PBEsol run on tetragonal La5AgIn4 (space group P4/mmm), (110) slab, d_slab = 7.8 Å finished: surface energy = 0.9 J/m²
PBEsol run on tetragonal ordered W0.8Mo0.2 (space group I4/m), (100) slab, d_slab = 7.0 Å finished: surface energy = 4.0 J/m²
HSE06 run on Mg2SeTe (space group R-3m), (10-10) surface, 10.4 Å film finished: surface energy = 0.7 J/m²
PBEsol run on hexagonal Ti2CuAl3 (space group P63/mmc), (10-10) slab, d_slab = 13.3 Å finished: surface energy = 1.9 J/m²
r²SCAN run on monoclinic MoGaO3 (space group C2/c), (010) slab, d_slab = 9.1 Å (remark: not the ground state; doubtful: the cell's symmetry or starting geometry may have kept it from a lower structure) finished: surface energy = 1.2 J/m²
PBEsol+U run on monoclinic NbVO5 (space group P21/m), (010) slab, d_slab = 9.2 Å (remark: doubtful: it includes the strain energy of another functional's geometry) finished: surface energy = 0.8 J/m²
r²SCAN run on monoclinic Co2Pd3Ni4 (space group C2/m), (110) slab, d_slab = 10.2 Å finished: surface energy = 2.1 J/m²
PBEsol run on monoclinic Ba2CaTaO6 (space group C2/m), (010) slab, d_slab = 5.9 Å finished: surface energy = 1.0 J/m²
r²SCAN run on monoclinic Pb5S2SeTe2 (space group C2/m), (010) slab, d_slab = 8.7 Å finished: surface energy = 0.3 J/m²
r²SCAN run on monoclinic BaGaSnSb3 (space group P21/m), (010) slab, d_slab = 6.7 Å (remark: doubtful: it includes the strain energy of another functional's geometry) finished: surface energy = 0.4 J/m²
LDA run on tetragonal ZrAu (space group P4/nmm), (101) slab, d_slab = 12.2 Å (remark: doubtful: it includes the strain energy of another functional's geometry) finished: surface energy = 2.2 J/m²
r²SCAN run on hexagonal La3Rh2PtSn3 (space group P-62m), (10-10) slab, d_slab = 6.5 Å finished: surface energy = 1.1 J/m²
r²SCAN run on tetragonal Hf4Ru5Sn (space group P4/mmm), (110) slab, d_slab = 9.1 Å finished: surface energy = 2.2 J/m²
HISS run on Sc4ZrRu5 (space group P4/mmm), (110) surface, 6.8 Å film (remark: doubtful: it includes the strain energy of another functional's geometry) finished: surface energy = 2.4 J/m²
r²SCAN run on cubic Ca8PN4 (space group F-43m), (001) slab, d_slab = 15.7 Å (remark: doubtful: it includes the strain energy of another functional's geometry) finished: surface energy = 0.5 J/m²
r²SCAN run on double perovskite La2ZnRhO6, (010) slab, d_slab = 5.7 Å finished: surface energy = 1.3 J/m²